Calculated properties

Lu2HSe [P4/nmm] by DFT (r2SCAN) → G-modulus 39 GPa, Young's modulus 100 GPa
Sr3Ti4Si16N28 [P-43m], (111) surface by DFT (r2SCAN) → surface energy γ 1.73 J m⁻²
ScC3Bi4 [No. 123] by r²SCAN+rVV10 → density ρ 7.22 g/cm3, energy relative to competing phases 800 meV atom⁻¹, atomisation energy per atom 4.11 eV atom⁻¹, electronic density of states at the Fermi level N(E_F) 0.57 per eV per atom
Pt3W [No. 221] by DFT (r2SCAN) → ε_d of occupied Pt states -4.39 eV
NaCaP [P-62m] by DFT (r2SCAN) → volume 22.6 Å^3/atom
Sn2Sb2O5 [No. 10] by r²SCAN+rVV10 → density ρ 6.61 g/cm3, energy relative to competing phases 156 meV atom⁻¹, atomisation energy per atom 4.39 eV atom⁻¹, electronic density of states at the Fermi level N(E_F) 0.11 per eV per atom
VB2O4 [No. 4] by r²SCAN+U → magnetic energy difference ΔE = E_other − E_FM (lowest-energy other order) -15 meV per magnetic atom
Ag5Nb3 [No. 65] by DFT (r2SCAN) → volume 17.8 Å^3/atom
AlMnThGe [No. 63] by DFT (r2SCAN) → G-modulus 59 GPa, Young's modulus 145 GPa
GaNiTe2 [No. 166] by r²SCAN+rVV10 → volume 23.2 Å^3/atom
Ru2CaAs2 [No. 139] by DFT (r2SCAN) → density ρ 7.19 g/cm3, energy relative to competing phases -85 meV atom⁻¹, atomisation energy per atom 4.82 eV atom⁻¹, electronic density of states at the Fermi level N(E_F) 0.27 per eV per atom
NbTa2LaN6 [No. 12] by DFT (r2SCAN) → volume 13.6 Å^3/atom
NbScOSe3 [No. 2] by r²SCAN+rVV10 (remark: the magnetic order is undecided) → magnetic moment per atom 0.10 μB per atom
ZnBe2Se3 [P31] by r²SCAN+rVV10 → volume 18.7 Å^3/atom
Ba2Zr3S8 [C2/m] by r²SCAN+rVV10 → formation energy from the elements -2.03 eV atom⁻¹
ScDy2Ge2 [No. 127], compare: mixture by RPBE (remark: 4f levels left out) → V_0 (RPBE) 23.60 Å^3/atom, E_form (GGA-RPBE) -0.799 eV atom⁻¹